Computed values

Calculations on CaF2-type nickel disilicide with PET-OMat-S (machine-learned potential) yield a Hill-averaged shear modulus GH of 39.30 GPa, a Hill-averaged Young's modulus of 107.9 GPa, a second-order elastic constant C11 of 178.3 GPa, a second-order elastic constant C12 of 122.8 GPa, a second-order elastic constant C44 of 49.60 GPa and a polycrystalline Poisson's ratio ν (Hill average) of 0.373.